Calculated properties

When Fe4Co6NiPd5 (space group P-1) is calculated with vdW-DF2, the net magnetic moment μ is 1.44 Bohr magnetons per atom.
We ran PBEsol on ScTaMoIr (space group No. 216) (on the lattice of TiTaMoIr) and found that its incompressibility is 260 GPa.
When Zn₂Hg₂Se₃S (space group No. 6) is calculated with HSE06, the D_calc is 6.580 g/cm³, the mean nearest-neighbor separation is 2.462 Å, the unit cell dimension a is 5.878 Å, the lattice parameter b is 4.143 Å, the unit-cell parameter c is 8.299 Å and the conventional unit-cell parameter β is 90.08 deg.
We ran rev-vdW-DF2 on KOsOCl₄ (space group No. 12) (-1.6% uniaxial strain along [010]) and found that its net magnetic moment μ is 0.12 Bohr magnetons per atom.
When PtO2 (space group Pa-3) (+1.2% biaxial strain in the (111) plane) is calculated with MACE-MPA-0 (machine-learned potential), the E_strained − E_unstrained is 3.489 meV per atom and the average in-plane normal stress (+ tensile, − compressive) is 4.393 GPa.
When Sr2Pt6Si (space group C2/m) (+3% uniaxial strain along [100]) is calculated with HSE06, the cell volume per atom is 18.8 Å³/atom.
We ran CHGNet 0.3.0 (machine-learned potential) on Hf₆IrGa₂ (space group No. 189) (at 8 GPa) and found that its cell volume per atom is 18.8 Å³/atom.
We ran PBEsol on CrPd₂ (space group No. 11) (+1.2% biaxial strain in the (001) plane) and found that its longest Pd–X distance (X = first-shell neighbor) is 2.768 Å and its out-of-plane strain ε_⊥ for the (001) orientation is -1.375 %.
We ran vdW-DF on Na₅H₄F (space group No. 166) (+0.5% biaxial strain in the (0001) plane) and found that its electron effective mass is 0.54 m₀.
We ran PBEsol on Fe3PtNi4 (space group Pmmm) (-0.5% uniaxial strain along [100]) and found that its net magnetic moment μ is 1.36 Bohr magnetons per atom.
We ran MACE-MPA-0 (machine-learned potential) on Ni₇GaAs₂ (space group No. 139) (-1% biaxial strain in the (001) plane) and found that its cell volume per atom is 12.7 Å³/atom.
When BaPO₃ (space group No. 225) is calculated with LAK (remark: doubtful: it includes the strain energy of another functional's geometry), the enthalpy of formation is -2.01 eV atom⁻¹.
We ran r2SCAN on La₂PdAuAg₄ (space group No. 1) (P1 order with 67% unlike pairs) and found that its density of states within about 0.4 eV of the Fermi energy is 0.376 states/eV per atom and its ΔE relative to the C2 configuration is 0.770 meV per atom.
We ran HSE06 on Ag₂CaSnO₄ (space group No. 10) (on the lattice of K2CaSnO4) and found that its computed E_gap is 1.00 eV.
When CsVCl6 (space group F-43m) is calculated with PBEsol, the cell volume per atom is 31.5 Å³/atom.
Experimentally, V2N (P-31m) has a formation enthalpy of -264.5 kJ/mol (298 K). We ran HSE06 on V₂N (space group No. 141) (remark: doubtful: it includes the strain energy of another functional's geometry) and found that its enthalpy of formation is -0.92 eV atom⁻¹.